We ran r²SCAN (VASP, free layers: 3, layers: 6) on an oxygen adlayer on a Ru(0001) slab strained by +9% and found that its energy of adsorption of oxygen at 1/4 ML surface coverage is -3.63 eV and its vertical vibrational frequency of oxygen at a coverage of 1/4 monolayer is 374 1/cm.

When O on Cu(111) is calculated with r²SCAN (our DFT code), the energy of adsorption of oxygen at 1/4 ML surface coverage is -1.78 eV and the vertical vibrational frequency of oxygen at a coverage of 1/4 monolayer is 476 1/cm.

We ran PET-MAD (a learned potential) on oxygen on a monolayer of Ni on Rh on Ir(111) and found that its energy of adsorption of oxygen at 1/4 ML surface coverage is -4.05 eV, its differential adsorption energy of oxygen on going from 1/4 to 1/2 monolayer is -3.50 eV, its energy of adsorption of additional oxygen from 1/2 up to 1 monolayer coverage is -2.24 eV and its vertical vibrational frequency of oxygen at a coverage of 1/4 monolayer is 400 1/cm.

We ran r²SCAN (our DFT code, free layers: 2, layers: 4, vacuum ang: 18) on oxygen on V(110) at -2% strain and found that its energy of adsorption of oxygen at 1/4 ML surface coverage is -5.32 eV, its differential adsorption energy of oxygen on going from 1/4 to 1/2 monolayer is -4.68 eV, its energy of adsorption of additional oxygen from 1/2 up to 1 monolayer coverage is -3.59 eV, its adsorbate-induced work function change at 1/4 ML is -0.35 eV and its vertical vibrational frequency of oxygen at a coverage of 1/4 monolayer is 509 1/cm.

We ran PET-MAD (a learned potential) on oxygen adsorbed on a single atomic layer of platinum over palladium on gold (111) subjected to -2% strain and found that its energy of adsorption of oxygen at 1/4 ML surface coverage is -2.34 eV, its differential adsorption energy of oxygen on going from 1/4 to 1/2 monolayer is -1.74 eV, its energy of adsorption of additional oxygen from 1/2 up to 1 monolayer coverage is -0.733 eV and its vertical vibrational frequency of oxygen at a coverage of 1/4 monolayer is 392 1/cm.

When an oxygen adlayer on a Pd(111) slab strained by -0.5% is calculated with PET-MAD (a learned potential), the energy of adsorption of oxygen at 1/4 ML surface coverage is -2.22 eV, the differential adsorption energy of oxygen on going from 1/4 to 1/2 monolayer is -1.53 eV, the energy of adsorption of additional oxygen from 1/2 up to 1 monolayer coverage is -0.102 eV and the vertical vibrational frequency of oxygen at a coverage of 1/4 monolayer is 471 1/cm.

When oxygen on a monolayer of Li on Cd(0001) is calculated with PET-MAD (a learned potential), the energy of adsorption of oxygen at 1/4 ML surface coverage is -5.00 eV, the differential adsorption energy of oxygen on going from 1/4 to 1/2 monolayer is -5.86 eV, the energy of adsorption of additional oxygen from 1/2 up to 1 monolayer coverage is -3.42 eV and the vertical vibrational frequency of oxygen at a coverage of 1/4 monolayer is 279 1/cm.

We ran the mean of r²SCAN and BEEF-vdW on O adsorbed on monolayer Pt on Ag(111) under +3% strain and found that its energy of adsorption of oxygen at 1/4 ML surface coverage is -1.89 eV, its differential adsorption energy of oxygen on going from 1/4 to 1/2 monolayer is -1.20 eV, its energy of adsorption of additional oxygen from 1/2 up to 1 monolayer coverage is 0.386 eV, its adsorbate-induced work function change at 1/4 ML is -0.10 eV, its vertical vibrational frequency of oxygen at a coverage of 1/4 monolayer is 301 1/cm and its energy change on swapping the surface and subsurface layers under oxygen is 0.36 eV atom⁻¹.

When atomic oxygen on an Os monolayer on Rh/Os(0001) is calculated with PET-MAD (a learned potential), the energy of adsorption of oxygen at 1/4 ML surface coverage is -3.97 eV, the differential adsorption energy of oxygen on going from 1/4 to 1/2 monolayer is -3.35 eV, the energy of adsorption of additional oxygen from 1/2 up to 1 monolayer coverage is -2.76 eV and the vertical vibrational frequency of oxygen at a coverage of 1/4 monolayer is 510 1/cm.

We ran HSE06 (VASP) on chemisorbed O on 1 ML Re/W(110) and found that its energy of adsorption of oxygen at 1/4 ML surface coverage is -3.39 eV and its adsorbate-induced work function change at 1/4 ML is 0.33 eV.

When an oxygen adlayer on an Ir(111) slab strained by +2.5% is calculated with HSE06 (our DFT code), the energy of adsorption of oxygen at 1/4 ML surface coverage is -1.45 eV, the differential adsorption energy of oxygen on going from 1/4 to 1/2 monolayer is -1.22 eV, the energy of adsorption of additional oxygen from 1/2 up to 1 monolayer coverage is -0.796 eV and the adsorbate-induced work function change at 1/4 ML is 0.30 eV.

We ran PET-MAD (a learned potential) on O on Al–Mg–Al(111) under +8% strain and found that its energy of adsorption of oxygen at 1/4 ML surface coverage is -5.30 eV, its differential adsorption energy of oxygen on going from 1/4 to 1/2 monolayer is -5.74 eV, its energy of adsorption of additional oxygen from 1/2 up to 1 monolayer coverage is -6.43 eV and its vertical vibrational frequency of oxygen at a coverage of 1/4 monolayer is 287 1/cm.

We ran PET-MAD (a learned potential) on chemisorbed O on 1 ML Al/Au(111) and found that its energy of adsorption of oxygen at 1/4 ML surface coverage is -5.49 eV, its differential adsorption energy of oxygen on going from 1/4 to 1/2 monolayer is -6.22 eV, its energy of adsorption of additional oxygen from 1/2 up to 1 monolayer coverage is -6.84 eV and its vertical vibrational frequency of oxygen at a coverage of 1/4 monolayer is 390 1/cm.

We ran PET-MAD (a learned potential, free layers: 4, layers: 8) on O on Ti(0001) and found that its energy of adsorption of oxygen at 1/4 ML surface coverage is -7.17 eV, its differential adsorption energy of oxygen on going from 1/4 to 1/2 monolayer is -7.09 eV, its energy of adsorption of additional oxygen from 1/2 up to 1 monolayer coverage is -6.33 eV and its vertical vibrational frequency of oxygen at a coverage of 1/4 monolayer is 492 1/cm.

We ran the mean of r²SCAN and BEEF-vdW on O/Pd(1 ML)/Ru/Ir(111) and found that its energy of adsorption of oxygen at 1/4 ML surface coverage is -0.845 eV, its differential adsorption energy of oxygen on going from 1/4 to 1/2 monolayer is -0.169 eV, its energy of adsorption of additional oxygen from 1/2 up to 1 monolayer coverage is 1.02 eV, its adsorbate-induced work function change at 1/4 ML is 1.1 eV, its vertical vibrational frequency of oxygen at a coverage of 1/4 monolayer is 443 1/cm and its energy change on swapping the surface and subsurface layers under oxygen is -0.12 eV atom⁻¹.

When O adsorbed on monolayer Zn on Pt(111) under +3% strain is calculated with PET-MAD (a learned potential), the energy of adsorption of oxygen at 1/4 ML surface coverage is -3.74 eV, the differential adsorption energy of oxygen on going from 1/4 to 1/2 monolayer is -3.25 eV, the energy of adsorption of additional oxygen from 1/2 up to 1 monolayer coverage is -1.20 eV and the vertical vibrational frequency of oxygen at a coverage of 1/4 monolayer is 432 1/cm.

We ran PET-MAD (a learned potential) on oxygen on a monolayer of V on Ru(0001) at +3% strain and found that its energy of adsorption of oxygen at 1/4 ML surface coverage is -6.74 eV, its differential adsorption energy of oxygen on going from 1/4 to 1/2 monolayer is -6.19 eV, its energy of adsorption of additional oxygen from 1/2 up to 1 monolayer coverage is -5.47 eV and its vertical vibrational frequency of oxygen at a coverage of 1/4 monolayer is 512 1/cm.

We ran PET-MAD (a learned potential) on O/V/Fe/V(110) at -4.9% strain and found that its energy of adsorption of oxygen at 1/4 ML surface coverage is -5.87 eV, its differential adsorption energy of oxygen on going from 1/4 to 1/2 monolayer is -5.20 eV, its energy of adsorption of additional oxygen from 1/2 up to 1 monolayer coverage is -4.18 eV and its vertical vibrational frequency of oxygen at a coverage of 1/4 monolayer is 568 1/cm.

We ran PET-MAD (a learned potential) on O on Ru–Ir–Ru(0001) under +4% strain and found that its energy of adsorption of oxygen at 1/4 ML surface coverage is -3.93 eV, its differential adsorption energy of oxygen on going from 1/4 to 1/2 monolayer is -3.52 eV, its energy of adsorption of additional oxygen from 1/2 up to 1 monolayer coverage is -2.72 eV and its vertical vibrational frequency of oxygen at a coverage of 1/4 monolayer is 484 1/cm.

We ran PET-MAD (a learned potential) on O on Ni–Cu–Ni(111) under +7% strain and found that its energy of adsorption of oxygen at 1/4 ML surface coverage is -4.10 eV, its differential adsorption energy of oxygen on going from 1/4 to 1/2 monolayer is -3.28 eV, its energy of adsorption of additional oxygen from 1/2 up to 1 monolayer coverage is -1.71 eV and its vertical vibrational frequency of oxygen at a coverage of 1/4 monolayer is 465 1/cm.

We ran PET-MAD (a learned potential) on oxygen on a monolayer of Rh on Os on Pt(111) and found that its energy of adsorption of oxygen at 1/4 ML surface coverage is -2.76 eV, its differential adsorption energy of oxygen on going from 1/4 to 1/2 monolayer is -2.30 eV, its energy of adsorption of additional oxygen from 1/2 up to 1 monolayer coverage is -1.38 eV and its vertical vibrational frequency of oxygen at a coverage of 1/4 monolayer is 443 1/cm.

When O/Pt(1 ML)/Os/Ta(110) is calculated with PET-MAD (a learned potential), the energy of adsorption of oxygen at 1/4 ML surface coverage is -2.56 eV, the differential adsorption energy of oxygen on going from 1/4 to 1/2 monolayer is -1.27 eV, the energy of adsorption of additional oxygen from 1/2 up to 1 monolayer coverage is -0.112 eV and the vertical vibrational frequency of oxygen at a coverage of 1/4 monolayer is 414 1/cm.

When O/Re/Re/Ti(0001) is calculated with the mean of r²SCAN and BEEF-vdW (remark: the structure didn't stay intact), the energy of adsorption of oxygen at 1/4 ML surface coverage is -3.87 eV, the differential adsorption energy of oxygen on going from 1/4 to 1/2 monolayer is -4.26 eV, the energy of adsorption of additional oxygen from 1/2 up to 1 monolayer coverage is -2.76 eV, the adsorbate-induced work function change at 1/4 ML is -0.09 eV and the energy change on swapping the surface and subsurface layers under oxygen is 0.00 eV atom⁻¹.

We ran BEEF-vdW (VASP, free layers: 2, k points: 12, layers: 4) on an oxygen adlayer on a Rh(111) slab strained by +2% and found that its energy of adsorption of oxygen at 1/4 ML surface coverage is -1.83 eV, its differential adsorption energy of oxygen on going from 1/4 to 1/2 monolayer is -1.50 eV and its energy of adsorption of additional oxygen from 1/2 up to 1 monolayer coverage is -0.853 eV.

When oxygen on a monolayer of Pt on Cu on Pt(111) is calculated with BEEF-vdW (Quantum ESPRESSO, free layers: 2, k points: 12, layers: 6, spin orbit: False), the energy of adsorption of oxygen at 1/4 ML surface coverage is -0.78 eV, the differential adsorption energy of oxygen on going from 1/4 to 1/2 monolayer is -0.167 eV, the adsorbate-induced work function change at 1/4 ML is -0.05 eV and the vertical vibrational frequency of oxygen at a coverage of 1/4 monolayer is 433 1/cm.

When an oxygen adlayer on a Nb(110) slab strained by -4.9% is calculated with PET-MAD (a learned potential), the energy of adsorption of oxygen at 1/4 ML surface coverage is -5.70 eV, the differential adsorption energy of oxygen on going from 1/4 to 1/2 monolayer is -5.20 eV, the energy of adsorption of additional oxygen from 1/2 up to 1 monolayer coverage is -4.63 eV and the vertical vibrational frequency of oxygen at a coverage of 1/4 monolayer is 494 1/cm.

We ran the mean of r²SCAN and BEEF-vdW on chemisorbed O on 1 ML Al/Cu(111) (remark: a layer is far from its own lattice) and found that its energy of adsorption of oxygen at 1/4 ML surface coverage is -4.01 eV, its differential adsorption energy of oxygen on going from 1/4 to 1/2 monolayer is -3.80 eV, its energy of adsorption of additional oxygen from 1/2 up to 1 monolayer coverage is -3.69 eV, its adsorbate-induced work function change at 1/4 ML is 0.33 eV, its vertical vibrational frequency of oxygen at a coverage of 1/4 monolayer is 491 1/cm and its energy change on swapping the surface and subsurface layers under oxygen is 1.6 eV atom⁻¹.

When an oxygen adlayer on a Pt(111) slab strained by -0.5% is calculated with PET-MAD (a learned potential), the energy of adsorption of oxygen at 1/4 ML surface coverage is -2.07 eV, the differential adsorption energy of oxygen on going from 1/4 to 1/2 monolayer is -1.36 eV, the energy of adsorption of additional oxygen from 1/2 up to 1 monolayer coverage is -0.157 eV and the vertical vibrational frequency of oxygen at a coverage of 1/4 monolayer is 457 1/cm.

We ran the mean of r²SCAN and BEEF-vdW on oxygen on Ni(111) at +4% strain and found that its energy of adsorption of oxygen at 1/4 ML surface coverage is -2.55 eV, its differential adsorption energy of oxygen on going from 1/4 to 1/2 monolayer is -1.76 eV, its energy of adsorption of additional oxygen from 1/2 up to 1 monolayer coverage is -0.373 eV and its energy change on swapping the surface and subsurface layers under oxygen is 0.00 eV atom⁻¹.

When oxygen on a monolayer of Mo on Pt(111) at +7% strain is calculated with the mean of r²SCAN and BEEF-vdW, the energy of adsorption of oxygen at 1/4 ML surface coverage is -4.75 eV, the differential adsorption energy of oxygen on going from 1/4 to 1/2 monolayer is -4.55 eV, the energy of adsorption of additional oxygen from 1/2 up to 1 monolayer coverage is -3.94 eV, the adsorbate-induced work function change at 1/4 ML is -0.15 eV, the vertical vibrational frequency of oxygen at a coverage of 1/4 monolayer is 465 1/cm and the energy change on swapping the surface and subsurface layers under oxygen is 0.55 eV atom⁻¹.

When oxygen on a monolayer of Rh on Ru(0001) at +4% strain is calculated with HSE06 (our DFT code), the energy of adsorption of oxygen at 1/4 ML surface coverage is -2.13 eV and the adsorbate-induced work function change at 1/4 ML is 0.50 eV.

When oxygen on a monolayer of Pd on Pd on Nb(110) at +2% strain is calculated with PET-MAD (a learned potential), the energy of adsorption of oxygen at 1/4 ML surface coverage is -2.47 eV, the differential adsorption energy of oxygen on going from 1/4 to 1/2 monolayer is -1.87 eV, the energy of adsorption of additional oxygen from 1/2 up to 1 monolayer coverage is -0.94 eV and the vertical vibrational frequency of oxygen at a coverage of 1/4 monolayer is 328 1/cm.